r²SCAN+rVV10 gives an inhibitor layer of pyridine (bound by pyridine → C5H4N* + ½ H2) on bare Cu(111) (1.48 nm² cell) (remark: this method missed its lab check on layers' densities and losses) a coverage-dependent reaction energy per added molecule (0 to 0.7 molecules per nm²) of -0.44 eV, a coverage-dependent reaction energy per added molecule (0.7 to 1.3 molecules per nm²) of -0.48 eV, a coverage-dependent reaction energy per added molecule (1.3 to 2 molecules per nm²) of -0.42 eV, a coverage-dependent reaction energy per added molecule (2 to 2.7 molecules per nm²) of -0.33 eV, a coverage-dependent reaction energy per added molecule (2.7 to 3.4 molecules per nm²) of -0.30 eV and a coverage-dependent reaction energy per added molecule (3.4 to 4 molecules per nm²) of -0.29 eV.
RPBE ΔSCF on r²SCAN+rVV10 geometries gives a Cl atom (in C3H7Cl2Si; bonded to Si; one of 2 alike) of reacted Si(nPr)Cl3 (split into C3H7Cl2Si (on O) and Cl (on Mo)) on O(2×1)/Mo(110) with threefold-hollow adsorption at θ_O = 0.5 (at a coverage of 0.89/nm²) (remark: not checked against measurements; other products may be lower) a core-level Cl 2p3/2 binding-energy shift (relative to Cl bonded to Si in gaseous Si(nPr)Cl3, after adding the adsorbate-free surface's work function) of -1.04 eV.
ωB97X-D3(BJ) predicts that the first-order saddle point on the gas-phase potential energy surface for HfCl4 + HOSiH2OSiH2OH → Hf(OSiH2OSiH2OH)Cl3 + HCl (singlet path; second reactant: a molecular model of a pair of neighbouring silanols; surface modeled: silica) (remark: another of the model's groups binds in the highest saddle, which may lie too low) has a r_Hf–Cl (breaking bond) of 2.72 Å, a Mayer bond order for the Hf-Cl bond being cleaved of 0.46, a r_H–O (breaking bond) of 1.44 Å, a Mayer bond order for the H-O bond being cleaved of 0.19, a length of the forming Hf–O bond of 2.06 Å and a Mayer bond order (MBO) of the Hf–O bond being formed of 0.71.
HSE06 on r²SCAN geometries predicts that an O vacancy holding one H (charge 0; as H on metal; the missing O was bonded to 1 Ga and 3 Zn; nearest metals Zn at 1.7 Å, Zn at 2.0 Å, Ga at 2.2 Å, Zn at 2.3 Å and Ga at 3.3 Å) in a-Ga-Zn-O (cation ratio Ga:Zn = 1:1) (remark: not checked against measurements; a learned potential made the glass; this form is never the stable one in HSE06) has an rms width of the whole ESR spectrum from In, Ga and H hyperfine coupling of 84.2 mT, a second-moment width √M2 of the full In, Ga and H ESR hyperfine envelope omitting the nucleus with the largest share of M2 of 0.7 mT and a fractional spin participation ratio in a supercell of approximately 160 atoms of 0.035.
r²SCAN+rVV10//rev-vdW-DF2 predicts that the reaction MoCl4* + SiI3* → MoCl3* + SiClI3* on the Si-terminated Mo3Si(110) surface (remark: this method puts whole depositions too far uphill) has an energy change of the surface reaction, each species adsorbed on its own of -0.26 eV.
hybrid DFT (HSE06) gives a defect pair of Si replacing In and the O self-interstitial in bixbyite In2O3 (energetically preferred configuration in each charge state) (remark: not checked against measurements) a V_rel (q = -1, EF = VBM) of 6.1 Å³, a charge-state -1 relaxation volume, Fermi level pinned to the conduction band edge of 0.2 Å³, a biaxial strain coefficient of the defect formation energy ((001) plane, tensile positive), lowest value over all orientations, charge state -1, Fermi energy at the valence-band edge of -125 meV/%, an upper bound over defect orientations of the formation energy change per unit tensile biaxial strain in the (001) plane, charge -1, Fermi level at VBM of -11 meV/%, a dE_f/dε for uniaxial stress ∥ [110] (ε > 0 in tension, q = -1, EF = E_VBM, min. over orientations) of -145 meV/% and a strain coefficient of the formation energy (tension positive) for uniaxial loading along [110] with free lateral relaxation, most positive over orientations, charge -1, Fermi level at EV of 78 meV/%.
B2GP-PLYP-D3(BJ)//ωB97X-D3(BJ) gives the dissociative attachment of a free electron to NbO(NH2) (gas phase, products Nb(NH2)⁻ and O) (remark: not checked against measurements; spin-contaminated) a thermodynamic threshold energy at 0 K of 7.02 eV.
PBE0-D3(BJ) predicts that gaseous GaMe3(CO) has a permanent dipole moment of 1.31 D, an E_HOMO of -7.25 eV, a calculated ΔE_HOMO-LUMO of 5.71 eV, a zero-point correction of 298.2 kJ/mol, a standard molar entropy S°_m(298 K) of 429 J/(mol K) and a harmonic wavenumber of the strongest infrared band of 2256 cm-1.
r²SCAN+rVV10 gives the etch step (*Si)(*SiH)2SiH + CF3(g) → (*Si)(*SiH)2Si• + CHF3(g) (CF3• taking H) on H-terminated Si(110) (one H per surface Si atom) (1.25 nm² slab model) (remark: this method missed its lab check on barriers; semilocal DFT tends to lower or remove radicals' barriers) an Ea (from the adsorbed state) of 0.07 eV, a ΔE‡ measured from the separated reactants of -0.11 eV, a backward barrier from the surface-bound products of 1.19 eV and an overall activation energy (maximum energy rise from any state to any later state, desorption included) of 0.16 eV.
LAK on r²SCAN geometries predicts that a Ga atom (bonded to 4 O; 2.92 Å from the defect) at interstitial H (charge -1; as a hydroxyl; nearest metals In at 2.7 Å, In at 2.8 Å, In at 2.8 Å, Ga at 2.9 Å and Zn at 3.3 Å) in amorphous oxide with a metal composition of In:Ga:Zn = 3:1:2 (remark: such values missed their lab check; a learned potential made the glass; it may ionize in a larger cell; metals trap two of the electrons, and in HSE06 such forms are almost never as stable as charge +1) has a ⁷¹Ga QCC (C_Q) of 9.4 MHz.
LAK on r²SCAN geometries gives an H atom (neighbours Ga at 1.84 Å (which has 5 O); nearest O at 2.57 and 2.64 Å; H at 0.884 Å) at an O vacancy holding two H (charge +1; as H2; the missing O was bonded to 3 Ga; nearest metals Ga at 2.2 Å, Ga at 2.2 Å, Ga at 2.5 Å, In at 3.5 Å and Ga at 3.7 Å) in a-In-Ga-O (cation ratio In:Ga = 1:5) (remark: a learned potential made the glass; it may ionize in a larger cell; this form is never the stable one in HSE06) an atomic s spin population ρs in the PAW sphere of 0.045 electrons.
ωB97M-V//ωB97X-D3(BJ) predicts that the gas-phase addition Nb((CH3)3CN)(N(CH3)2)3 + SiH4 → Nb((CH3)3CNH)(N(CH3)2)3(SiH3) has a κ_Eckart (highest TS, 100 °C) of 5.9, a κ_Eckart (highest TS, 200 °C) of 2.7, a κ_Eckart (highest TS, 300 °C) of 1.9 and a κ_Eckart (highest TS, 400 °C) of 1.6.
HSE06 on r²SCAN geometries predicts that an O atom (bonded to 2 In, 1 Ga and 1 Zn at 1.95 to 2.37 Å) in amorphous InGaZnO4 of low density (5.53 g/cm³) (defect-free, quenched sample 7) (remark: such values missed their lab check; a learned potential made the glass) has a C_Q (e²qQ/h) of ¹⁷O of 3.02 MHz.
r²SCAN+rVV10 predicts that an m-Hf0.5Zr0.5O2 (111) slab in vacuum (P21/c, 5 cation layers) (alternating Hf/Zr layers, 2 substitution(s) of 2 F for one O per 49 Å² cell on each side) (remark: not checked against measurements) has a separation of cation layers 1 and 2 (layer 1 at the face with the higher vacuum level) of 2.834 Å, a separation of cation layers 2 and 3 (layer 1 at the face with the higher vacuum level) of 2.826 Å, a separation of cation layers 3 and 4 (layer 1 at the face with the higher vacuum level) of 2.824 Å and a separation of cation layers 4 and 5 (layer 1 at the face with the higher vacuum level) of 2.840 Å.
B2GP-PLYP-D3(BJ)//ωB97X-D3(BJ) gives the ion-pair process e⁻ + SnCl2(OH2) → [SnCl2]⁻ + [H2O]⁺ + e⁻ (gas phase) (remark: not checked against measurements) a thermodynamic threshold energy at 0 K of 11.53 eV.
DFT (LDA) gives a (001) superlattice of rutile TiO2 and SiO2 (1 and 1 cation planes in turn, stress-free, space group Cmmm, the ideal rutile cell's axes a ≤ b, single domain at 0 K and fixed strain) (remark: the same calculation in r2SCAN+rVV10 missed its lab check; functionals disagree over twofold along one direction; undoped rutile TiO2 comes out much too soft) a smallest principal static dielectric constant εs,min of 18.9, a second-largest eigenvalue of the total (electronic + ionic) dielectric tensor of 31.0 and a maximum static dielectric eigenvalue ε_max of 206.
r²SCAN on r²SCAN+rVV10 geometries gives a C atom (bonded to 3 C and Ru; one of 2 alike) of intact adsorbed tricarbonyl(2,3-dimethylbutadiene)ruthenium on clean RuAl(110) surface (at a coverage of 1.00/nm²) (remark: at best metastable, as a reacted form is lower) a ground-state QTAIM charge of C of -0.12 e and a full span of initial-state C 1s XPS shifts within the set of like atoms (highest − lowest) of 0.21 eV.
r²SCAN+rVV10 gives bis(ethylcyclopentadienyl)ruthenium adsorbed on a full inhibitor layer of acetic acid (bound by AcOH + OH* → C2H3O2* + H2O; 3.9 per nm²), less one molecule per cell, on amorphous Ta2O5 with 4.7×10¹⁴ OH/cm² (slab cell with a surface area of 1.27 nm²) (remark: not checked against measurements; includes a rearrangement of the surface; one patch of a glass that a learned potential made; the slab has a lower form) a molecular E_ads, negative for exothermic adsorption of -1.41 eV.
HSE06 ΔSCF on r²SCAN+rVV10 geometries gives an N atom (in C2H11AlHfN3; bonded to 2 H, Al and Hf) of the adsorbed product of the step Hf-N-H* + AlMe3 → Hf-N-AlMe2* + CH4 (earlier: HfCl4 binds at N-H and loses Cl as HCl, then NH3 replaces the grafted group's Cl with NH2, releasing HCl (three times)) on β-Si3N4(0001) with 6.0 NH2 and 6.0 NH per nm² (coverage 0.67 per nm²) (remark: not checked against measurements; the product may have lower forms) an EB(N 1s) − EB(N 1s of N bonded to 3 H in gas-phase NH3) of -3.64 eV.
ωB97M(2)//PBE0-D3(BJ) predicts that the gas-phase reaction AlI3 + H2O → AlI2(OH) + HI (remark: not checked against measurements) has a molar enthalpy of reaction, Δ_rH_m, at 298 K of 9.9 kJ/mol.
DFT (r2SCAN) predicts that a defect pair of Al replacing Si and interstitial H in α-quartz SiO2 (charge 0, C1 symmetry, local vibrational mode: the only one, mainly a stretch of O-H) has a ν_harm of 3519 cm-1, a harmonic wavenumber with deuterium substituted for the hydrogen atom of the defect of 2562 cm-1 and a harmonic wavenumber after ¹⁶O → ¹⁸O isotopic substitution of one oxygen atom 0.98 Å from the defect's hydrogen of 3507 cm-1.
r²SCAN with semicore states gives a Ga atom (bonded to 4 O at 1.83 to 1.89 Å) in amorphous oxide with a metal composition of In:Ga:Zn = 1:3:2 (quenched, defect-free, sample ID 4) (remark: such values missed their lab check; a learned potential made the glass) a ⁷¹Ga QCC (C_Q) of 15.7 MHz.
r²SCAN+rVV10//rev-vdW-DF2 predicts that Si atom adsorbed on Rh(111) at a Si precoverage of 10.2 nm⁻² (lateral cell area: 1.57 nm²) (remark: the same calculation in rev-vdW-DF2 missed its lab check on clean surfaces; the surface itself rearranges; an adsorbed state may be short-lived; the slab's lower magnetic state isn't used) has a ΔE_form (ref. SiH4(g) and H2(g)) of -0.74 eV.
r²SCAN+rVV10 gives a substrate-free cubic CeO2 film (Fm-3m fluorite phase, (100) orientation, 6 cation layers) (1 NH3(ads) per side per cell, cell area 29 Å²) (remark: not checked against measurements) an effective co-ordination number of cation layer 1, counting inwards from each face and averaging the two of 6.6, an effective co-ordination number of cation layer 2, counting inwards from each face and averaging the two of 7.9 and an effective co-ordination number of cation layer 3, counting inwards from each face and averaging the two of 8.0.
rev-vdW-DF2 predicts that the CH2CHO/W(110) adsorption system has a d_min(C–W), adsorbate C to surface W of 2.30 Å, a d_min(H–W), adsorbate H to surface W of 2.16 Å, a d_min(O–W), adsorbate O to surface W of 2.13 Å, a maximum C–H bond distance in the adsorbate of 1.14 Å, an internal C-C bond length of the adsorbate of 1.45 Å and a carbon–oxygen bond length in the adsorbate of 1.41 Å.
binary-encounter-Bethe (BEB) theory on Hartree-Fock orbitals with an ωB97M-V threshold gives gaseous Ni(CO)2(SMe2) (name: dicarbonyl(dimethyl sulfide)nickel) (remark: not checked against measurements; its ionization threshold is unsure; Hartree-Fock's electronic state may differ from DFT's) a 50 eV total electron ionisation (EI) cross-section of 14.5 Å², a 70 eV total electron ionisation (EI) cross-section of 16.3 Å², a 100 eV total electron ionisation (EI) cross-section of 16.7 Å², a 200 eV total electron ionisation (EI) cross-section of 14.5 Å², a 500 eV total electron ionisation (EI) cross-section of 9.32 Å² and a 1000 eV total electron ionisation (EI) cross-section of 5.89 Å².
harmonic transition-state theory on rev-vdW-DF2 predicts that AlH(CH2CHCH2)(a) → Al(CH2CHCH2)(a) + H(a) on IrAl(110)-Al/Ir (remark: this method missed its lab check on barriers) has a log₁₀ of the forward rate constant kf (s⁻¹) at 200 °C of 11.7, a log₁₀ of the forward rate constant kf (s⁻¹) at 300 °C of 11.9, a log₁₀ of the forward rate constant kf (s⁻¹) at 400 °C of 12.1 and a log10 of the site-normalized backward rate constant in s⁻¹ at unit coverages, 300 °C of 10.0.
r²SCAN ΔSCF on r²SCAN+rVV10 geometries gives an F atom (bonded to Zr of the surface) of reacted hexafluorobutadiene (split into C4F4 (on O and Zr) and 2 × F (on Zr)) on clean (-111)-oriented monoclinic ZrO2 surface (at a coverage of 0.75/nm²) (remark: not checked against measurements; other products may be lower) a ΔBE(F 1s) vs. F bonded to C at 1.31 Å in C4F6(g) of -5.99 eV, an initial-state part of the F 1s shift (relative to F bonded to C in gaseous C4F6, 1.31 Å from its heavy neighbour) of -3.88 eV and a final-state (screening) part of the F 1s shift (relative to F bonded to C in gaseous C4F6, 1.31 Å from its heavy neighbour) of -2.11 eV.
scalar-relativistic ωB97M-V predicts that a single gas-phase pair of neutral Sc and Br atoms (lowest-energy state found, with respect to the isolated atoms) (remark: not checked against measurements) has an interatomic potential at 0.25 Å of 7971.8 eV, an interatomic potential at 0.3 Å of 5201.3 eV, an interatomic potential at 0.35 Å of 3599.3 eV, an interatomic potential at 0.4 Å of 2560.2 eV, an interatomic potential at 0.45 Å of 1795.7 eV and an interatomic potential at 0.5 Å of 1293.7 eV.
DD-PBE0 predicts that the N_O defect in a-In-Ga-Zn-O with a cation ratio of In:Ga:Zn = 3:2:1 (O site, bond lengths before defect formation: 1.82 Å to Ga, 1.88 Å to Zn, 2.14 Å to In, εF at CBM, vs. ½N2 and ½O2) (remark: a learned potential made the glass; not checked against measurements, and a related check on crystals missed; one site in one model) has an E_f (q = +1) of 4.77 eV and an E_f (q = -1) of 4.10 eV.
RPBE at r²SCAN's lattice gives interstitial C in wurtzite AlN [P63mc] (charge +2, C3v symmetry, local vibrational mode: the only one, mainly a stretch of N-C) a ν_harm of 1955 cm-1.
DFT (r2SCAN) predicts that a Ga atom (bonded to 4 O; to 5 O without the defect; 2.27 Å from the defect) at an O vacancy (charge +2; the missing O was bonded to 1 Ga and 3 Zn; nearest metals Zn at 2.1 Å, Ga at 2.3 Å, Zn at 2.5 Å, Zn at 2.6 Å and Zn at 3.1 Å) in amorphous oxide with a metal composition of In:Ga:Zn = 1:3:6 (remark: not checked against measurements; a learned potential made the glass; includes a lasting rearrangement of the glass; without the cell's charged background, about 0.2 eV higher per unit of positive charge; with the core hole its sign may differ) has an initial-state ΔBE(Ga 1s) vs. the Ga mean in the defect-free film of -0.08 eV and a Ga 1s binding energy shift in the initial-state approximation, relative to the same atom without the defect of -0.32 eV.